Calculated properties

At the HSE06 level, Ca1 Cu3 Ge3 O12 Si1 [R-3, no. 148] shows a Hill shear modulus of 151.4 GPa, a Young's modulus (Voigt–Reuss–Hill average) of 377.1 GPa, a max. atomic spin moment ms of 0.755 μ_B, an excess enthalpy over a mechanical mixture of Im-3 CaCu3Ge4O12 and Im-3 CaCu3Si4O12 of 6.304 meV per atom, a VRH Poisson's ratio of 0.245 and a longitudinal sound velocity vl (polycrystalline) of 8.579 km/s.

At the HSE06 level, the (110) surface of CoPt2Ni [Pmm2] (6.5 Å film) shows a computed E_gap of 0.00 eV.

According to optB86b-vdW, the (100) surface of TiPdNiAu [I-4m2] (5.8 Å film) (remark: doubtful: it includes the strain energy of another functional's geometry) has a surface energy γ of 2.26 J/m².

According to r2SCAN+rVV10, a 2D form of Mn1 O8 Pt3 [R-3m, no. 166] (1-layer) (remark: not the ground state) has a cleavage energy Ecl of 0.41 J/m².

At the r2SCAN+D4 level, Se substituting for N (site 1 of 5) in Ga8N5P3 [P3m1] (1 in 15) shows a substitution energy of 0.83 eV.

At the r2SCAN+D3(BJ) level, a substitutional Na impurity at the Zn site (Na(Zn)) in chalcopyrite zinc silicon phosphide [I-42d, no. 122] (sublattice concentration 1/8) shows a substitution energy of 2.01 eV.

According to PBEsol+D3(BJ), the (001) surface of CsAuTe [Pmma] (14.5 Å film) has an EA of 1.79 eV.

According to PBEsol, the (1 1 0) surface of Cu2 Pd1 Ti2 [P4/nmm, no. 129] (t_film = 4.5 Å) has a surface energy γ of 1.84 J/m².